First-principles data

Co-Al compound CoAl3 (space group P42/mnm, #136) | r2SCAN meta-GGA | ΔE_f: -0.35 eV atom⁻¹ [experiment: CoAl3 (phase not stated): formation enthalpy -36.4 kcal/mol (298 K)]
calcium cadmium antimonide (Ca2CdSb2) (space group Cmc21, #36), (100) surface plane, 9.2 Å film | r²SCAN+SOC (remark: doubtful: it includes the strain energy of another functional's geometry) | surface energy: 0.81 J/m2
VCrIrSi (space group F-43m), In substituting for Si, 12.5% In | HSE06 hybrid DFT | density of states N(E) averaged over approximately E_F ± 0.4 eV: 0.318 states/eV per atom
Ba-Sr-Ca-Cu compound BaSrCa2Cu (space group P2/m, #10) | GGA-PBEsol | density of states N(E) averaged over approximately E_F ± 0.4 eV: 1.030 states/eV per atom
YLuS3 (space group Cmcm) | mBEEF | directionally averaged hole effective mass (harmonic mean): 0.661 m_e
InGaAl3Sb5 (space group Cm), (010) surface, 8.8 Å film | BEEF-vdW | EA: 4.11 eV
LaCu4AsP2 (space group P4/nmm, #129), P_{Cu}^{0}, 32-atom cell | vdW-DF-C09 | density of states N(E) averaged over approximately E_F ± 0.4 eV: 0.226 states/eV per atom
GeSSe (space group Pmm2, #25), 2D sheet, 2 layers | HSE06+D3 (remark: doubtful) | EA: 3.69 eV
Ba2LaRuO6 (space group R-3), Pb substituting for Ru, 1 in 4 | MACE-MPA-0 (machine-learned potential) (remark: not the ground state) | energy of substitution: 0.84 eV
vanadium tantalum niobium carbide (V3Ta2NbC6) (space group P4mm, #99) | HSE06 hybrid DFT | density of states N(E) averaged over approximately E_F ± 0.4 eV: 0.344 states/eV per atom
Mg10Zn3Ga3 (space group P-62m), Sn substituting for Mg (next to 3 Ga, 2 Mg and 3 Zn), 1 in 20 | r²SCAN+rVV10 (remark: doubtful) | density of states N(E) averaged over approximately E_F ± 0.4 eV: 0.314 states/eV per atom
(010) double perovskite Ca2CoTeO6 surface, 11.2 Å film | WC | maximum spin magnetic moment on a single atom: 2.775 Bohr magnetons